Calculated properties

- bismuth magnesium oxide BiMgO3 (space group #146): HSE06 volume 13 Å³/atom
- platinum boride Pt3B (space group #182): r²SCAN volume 14 Å³/atom
- scandium tantalum carbide ScTaC2 (space group #166): r2SCAN+rVV10 volume 12 Å³/atom
- BaPd2PbAs (space group P4/nmm): r²SCAN volume 23 Å³/atom
- tantalum gallium nitride Ta4Ga2N (space group #55): r²SCAN volume 15 Å³/atom
- Cd5TeSe4 (space group Imm2): r2SCAN+rVV10 volume 30 Å³/atom
- lanthanum magnesium tin oxide La2MgSnO6 (space group #14): r²SCAN volume 13 Å³/atom
- intermetallic InSn4Bi (space group #12): r2SCAN+rVV10 volume 28 Å³/atom
- YNbN2 (space group P63/mmc): r²SCAN volume 12 Å³/atom
- cesium zinc telluride Cs2ZnTe2 (space group #72): r²SCAN volume 43 Å³/atom
- molybdenum nickel silicide Mo9NiSi6 (space group #121): r²SCAN volume 14 Å³/atom
- zinc beryllium telluride ZnBeTe2 (space group #115): r2SCAN+rVV10 volume 25 Å³/atom
- hafnium zirconium nitride HfZr4N4 (space group #12): r²SCAN volume 13 Å³/atom
- intermetallic Sc4ZnGa3 (space group #38): r²SCAN volume 19 Å³/atom
- platinum tin tungsten oxide PtSn7W8O32 (space group #5): r²SCAN volume 14 Å³/atom
- intermetallic LuPt2Cu3 (space group #160): r2SCAN+rVV10 volume 15 Å³/atom